Simulation summary

Q: What does r2SCAN+rVV10 give for kesterite Cu2ZnGeS4 (I-4) (+3% biaxial strain in the (100) plane)?
A: The V/N is 18.7 A^3/atom.

Q: What does DFT-r2SCAN give for Nb2PtAu (#123) (keeping the Nb2PtNi lattice)?
A: The intrinsic resistivity at 300 K is 9.3 uOhm cm.

Q: What does DFT-r2SCAN give for ScCu3 (#194)?
A: The density of states N(E) averaged over approximately EF ± 0.2 eV is 0.521 states/eV per atom.

Q: What does HSE06+D3(BJ) give for Al4TeSeS2 (#160) (remark: without LO-TO splitting)?
A: The highest Γ-point phonon frequency is 486 cm-1.

Q: What does DFT-r2SCAN give for K2CdSnS4 (#82) (under an applied pressure of 1 GPa)?
A: The ΔV/V0 is -4.194 %.

Task: estimate the DFT-HSE06 result for Cs2Cd2SSe2 (#12).
Answer: V/N 34.3 A^3/atom

Q: What does PET-OMat-S (machine-learned potential) give for Sr2Ir3Ag (#166)?
A: The formation energy is -0.18 eV/atom.

Task: estimate the DFT-PBEsol result for CuPd (#187).
Answer: density of states N(E) averaged over approximately EF ± 0.2 eV 0.474 states/eV per atom, mean carrier speed at the Fermi energy 6.258 10⁵ m/s, VRH shear modulus G 63.93 GPa, isotropic Young's modulus in the Voigt–Reuss–Hill (VRH) scheme 171.9 GPa, C11 284.0 GPa and C12 141.0 GPa

Task: estimate the DFT-r2SCAN result for Ba2ScRuO6 (#225) (remark: not the ground state).
Answer: lowest ω_opt(Γ) (< 0 if imaginary) 121.4 cm-1

Task: estimate the DFT-r2SCAN result for TaW4 (#139).
Answer: calculated energy band gap 0.00 eV

Task: estimate the PET-MAD-S 1.6+D3(BJ) (machine-learned potential) result for YGaTe3 (#36).
Answer: formation energy -1.02 eV/atom

Task: estimate the DFT-r2SCAN result for RuCu4 (#166).
Answer: density of states N(E) averaged over approximately EF ± 0.2 eV 0.653 states/eV per atom

Q: What does DFT-HSE06 give for W3MoN4 (#156)?
A: The calculated energy band gap is 0.00 eV.

Q: What does MACE-MPA-0 (machine-learned potential) give for Ba2CaSrNb2O9 (#164)?
A: The formation energy is -2.93 eV/atom.

Q: What does AM05 give for CaAlSbO (P63mc) (remark: doubtful: it includes the strain energy of another functional's geometry)?
A: The formation energy is -1.57 eV/atom.

Task: estimate the PET-OMat-S (machine-learned potential) result for Sc3NiCu2 (P4/mmm).
Answer: lowest ω_opt(Γ) (< 0 if imaginary) 90.37 cm-1